DFT results

Q: What does r²SCAN give for the (110) surface of orthorhombic MnFe2Sn3 (Cmmm, #65)?
A: The γ_surf is 1.00 J m-2.

Task: estimate the HSE result for BaY2MgO5 (Pnma).
Answer: calculated direct band gap 5.04 eV

Task: estimate the r2SCAN+rVV10 result for cubic Lu2MgS4 (Fd-3m, #227) (remark: with most of the surface rearranged).
Answer: particle elongation (Gibbs–Wulff construction) 1, equilibrium morphology flatness 1, area-weighted mean surface energy from the Wulff construction 0.847 J m-2, formation energy of a 5-nanometer particle -1.995 eV per atom and Wulff shape sphericity Ψ 0.90

Task: estimate the r²SCAN result for tetragonal HfTiSb (I4/mmm, #139).
Answer: magnetic moment per atom 0.00 Bohr magnetons per atom

Q: What does r2SCAN+rVV10 give for tetragonal CsFeAs (P4/nmm, #129)?
A: The highest magnetic moment on any atom is 2.99 μB, the spontaneous magnetization is 0.00 T and the min(E_non-FM) − EFM is -331.1 meV per magnetic atom.

Q: What does r²SCAN give for the (31-1) surface of monoclinic Zr4N3 (C2/m, #12)?
A: The r²SCAN ΔE_ads(H) is -0.73 eV, the r2SCAN Ead(OH) is -1.894 eV and the r²SCAN adsorption energy difference ΔE_H − ΔE_OH is 1.17 eV.

Q: What does r²SCAN give for the (101) surface of FeB-type NdPt?
A: The γ_surf is 1.15 J m-2.

Q: What does r²SCAN give for orthorhombic CaVO3 (Pnma)?
A: The calculated density is 4.33 g/cm3, the energy above the lowest-energy combination of other phases is -14 meV atom⁻¹ and the crystal binding energy relative to isolated atoms is 6.08 eV per atom.
When it is measured, the density is 4.291 g/cm³ (perovskite type, X-ray cell volume).

Q: What does HSEsol give for tetragonal PbMg8Cd23Se32 (P-42m, #111)?
A: The calculated electronic band gap is 1.26 eV.

Task: estimate the GGA-PBEsol result for cubic Sc31CrAg32 (Im-3m, #229).
Answer: bulk elastic modulus 93 GPa

Task: estimate the DD-r2SCANH with spin-orbit coupling result for rhombohedral In7Te10 (R32, #155).
Answer: calculated electronic band gap 1.83 eV

Task: estimate the r2SCAN, against HSE06's band edges result for Cu_i in orthorhombic Ca3MgO4 (Cmmm, #65).
Answer: position of the defect's donor level below E_CBM 0.38 eV, ionization energy of the deepest defect level, measured from the nearer band edge 1.17 eV and EA − EV 5.23 eV

Task: estimate the r²SCAN result for the (001) surface of Cs2Zn3SnP4 (Ibam) (remark: may be polar).
Answer: γ_surf 0.81 J m-2

Task: estimate the GGA-PBEsol result for the (101) surface of orthorhombic NbMoB (Cmcm, #63).
Answer: work function 4.57 eV

Task: estimate the a learned potential, on slabs that it relaxed and DFT didn't result for Sc3Ir2In3 (P-62m).
Answer: Wulff-averaged surface energy from slabs optimized by a machine learning interatomic potential without DFT relaxation 1.54 J m-2, fractional contribution of the dominant facet family to the Wulff surface area, using MLFF-relaxed rather than DFT-relaxed slabs 43 %, flatness of the equilibrium crystal shape from slabs relaxed with a machine-learning potential rather than DFT 1, elongation of the Wulff polyhedron based on surface slabs relaxed by a machine-learned force field instead of DFT 1.04 and sphericity Ψ of the Wulff construction from slabs optimized with a machine-learned interatomic potential and not with DFT 0.95

Q: What does HSE give for melilite-type dibarium magnesium disilicate?
A: The calculated direct band gap is 6.37 eV, the calculated density is 4.24 g/cm3 and the energy above the lowest-energy combination of other phases is -20 meV atom⁻¹.
As measured, Ba2MgSi2O7 (phase not stated) has a density of 4.26 g/cm³ (Eu-doped).

Q: What does r2SCAN+rVV10 give for rhombohedral GdSbTe3 (R3m, #160) (remark: the magnetic order is undecided)?
A: The magnetic moment per atom is 0.00 Bohr magnetons per atom.

Q: What does r²SCAN give for V_Co^{0} in cubic TiFeCoSi (F-43m, #216)?
A: The change in net magnetic moment per vacancy is 1.93 μB.

Q: What does r²SCAN give for hexagonal Nb2Fe3Co (P6_3/mmc, #194)?
A: The highest magnetic moment on any atom is 2.62 μB, the spontaneous magnetization is 1.27 T, the magnitude of the spin polarisation P at the Fermi energy is 18 % and the min(E_non-FM) − EFM is 4 meV per magnetic atom.

Q: What does r2SCAN+rVV10 give for orthorhombic Y2Co2Al (Immm, #71)?
A: The bulk elastic modulus is 86 GPa.

Q: What does the RPA on parting layers (on PBEsol's orbitals, with r2SCAN+D4's spacing and relaxation) give for orthorhombic C2O (Cmcm, #63)?
A: The RPA exfoliation energy is 15.1 meV Å⁻².

Task: estimate the r²SCAN result for the (107) surface of La2InO2 (I4/mmm).
Answer: γ_surf 0.76 J m-2

Task: estimate the revTPSS result for cubic Ti3AuN (Pm-3m, #221) (remark: the magnetic order is undecided).
Answer: magnetic moment per atom 0.12 Bohr magnetons per atom

Task: estimate the r2SCAN+rVV10 result for monoclinic Ta2VSe2S4 (C2/m, #12).
Answer: calculated electronic band gap 0.00 eV

Task: estimate the r²SCAN result for the (11-20) surface of trigonal Na8Tl7Ni8InF48 (P312, #149).
Answer: γ_surf 1.11 J m-2

Task: estimate the HSE result for trigonal HgMnTeO6 (P312, #149).
Answer: volume 12.3 A^3/atom

Q: What does r²SCAN give for rhombohedral yttrium oxide fluoride (R-3m, #166)?
A: The calculated density is 5.24 g/cm3 and the energy above the lowest-energy combination of other phases is -28 meV atom⁻¹.
When YOF (R-3m) is measured, the density is 5.23 g/cm³ (rhombohedral, powder, X-ray density, X-ray diffraction).

Q: What does r2SCAN+rVV10 give for monoclinic BaSrIr (P2_1/m, #11) (remark: the magnetic order is undecided)?
A: The magnetic moment per atom is 0.11 Bohr magnetons per atom.

Task: estimate the the study of doping limits (r2SCAN+rVV10, against HSE06's band edges) result for tetragonal Ag2HgGeSe4 (I-42m, #121).
Answer: CBM energy minus n-type Fermi-level pinning energy -0.14 eV and p-type Fermi level limit above Ev 0.19 eV

Task: estimate the r²SCAN result for the (111) surface of monoclinic Cu2MgSiSeS3 (Cm, #8).
Answer: γ_surf 0.56 J m-2

Q: What does HSE give for Sr2BiSbO6 (R-3)?
A: The calculated direct band gap is 4.09 eV.

Q: What does HSE give for Ba2MgAs2 (Ibam)?
A: The calculated direct band gap is 1.27 eV and the calculated band gap with SOC is 1.27 eV.